First-principles data

1. Gd2S3-type Sc₂O₃, hole transport: r²SCAN with spin–orbit coupling Seebeck coefficient at 900 K (doping 1e+18 per cm³) 791 μV/K, Seebeck coefficient at 900 K (doping 1e+19 per cm³) 592 μV/K, Seebeck coefficient at 900 K (doping 1e+20 per cm³) 394 μV/K, Seebeck coefficient at 900 K (doping 1e+21 per cm³) 197 μV/K
2. Ba₃YScS₆ (space group R3̄c, No. 167), at T = 600 K: r²SCAN+rVV10 lattice thermal conductivity (a) 1.0 W/(m K), lattice thermal conductivity (b) 1.0 W/(m K), lattice thermal conductivity (c) 1.7 W/(m K)
3. pilsenite (Bi4Te3) (space group R-3m): r²SCAN+rVV10 mean phonon frequency 79 cm-1, Debye temperature of the mean phonon frequency 151 K, widest phonon gap 0 cm-1, zero point energy 14.7 meV/atom, isochoric specific heat at 298 K 0.141 J/(g K)
4. Pb2O3 (space group R-3), at 300 K: r²SCAN+rVV10 median speed (heat carriers along the best direction) 1.4 km/s, median lifetime (heat carriers along the best direction) 19 ps